Calculated properties

According to AM05, Nb5Bi (Cmmm) has a DOS within ~0.2 eV of E$_F$ of 0.867 states/eV per atom.
According to PET-OMat-S (machine-learned potential), the (001) surface of MnNiGe (Pnma) (14.0 Å film) has a surface energy σ of 1.67 J/m².
According to PET-OMat-S (machine-learned potential), neutral vanadium on the niobium site (site 2 of 2) in orthorhombic VWNb2S8 (No. 25) (24-atom simulation cell, with respect to the elemental phases) (remark: doubtful: it includes the strain energy of another functional's geometry) has a formation energy of 0.39 eV.
At the GAM level, a Ni$_3$InAl$_2$(1 1 0) slab (P4/mmm) (film thickness 6.2 Å) (remark: doubtful: it includes the strain energy of another functional's geometry) shows a surface energy σ of 1.74 J/m².
According to PET-OMAD-S (machine-learned potential), Hf$_6$Sn$_2$Ge (P$\bar{6}$2m) has a shear modulus (VRH average) of 53.86 GPa, a VRH Young's modulus of 140.1 GPa, an elastic constant C$_{11}$ of 191.7 GPa, an elastic constant C$_{12}$ of 79.54 GPa, an elastic constant C$_{13}$ of 96.06 GPa and an elastic constant C$_{33}$ of 134.5 GPa.
According to r2SCAN, a (100) film of TiRhSi (about 12 Å thick) has a DOS within ~0.2 eV of E$_F$ of 0.669 states/eV per atom.
At the BEEF-vdW level, Sn$_8$Si$_4$Ge$_{11}$N (Amm2) shows a DOS within ~0.4 eV of E$_F$ of 0.216 states/eV per atom.
At the vdW-DF-C09 level, Sr$_2$CaLaIr (P4/mmm) shows a DOS within ~0.4 eV of E$_F$ of 0.725 states/eV per atom.
At the r2SCAN level, LaCu$_2$As$_2$ (Fmmm) shows a unit cell dimension a of 5.699 Å, a b of 5.697 Å, a c of 11.53 Å, a crystallographic density D$_x$ of 7.381 g/cm^3, a mean nearest-neighbor separation of 2.603 Å and a mean separation ⟨d⟩ between arsenic and its 4 closest neighbors of 2.450 Å.
According to vdW-DF3-opt2, an InBiTe(0 1 0) slab (Pnma) (film thickness 4.4 Å) (remark: doubtful: it includes the strain energy of another functional's geometry) has a surface energy σ of 0.43 J/m².
According to PBEsol, SnSi$_6$Ge$_5$ (P1) (remark: doubtful: the gap is so narrow that the bands may be inverted) has an average electron effective mass of 0.11 mₑ.
According to PBEsol, Cu$_2$ZnPbSe$_4$ (Fmm2) has a unit cell dimension a of 8.130 Å, a b of 8.125 Å, a c of 11.35 Å, a crystallographic density D$_x$ of 6.342 g/cm^3, a mean nearest-neighbor separation of 2.437 Å and a mean separation ⟨d⟩ between zinc and its 4 closest neighbors of 2.447 Å.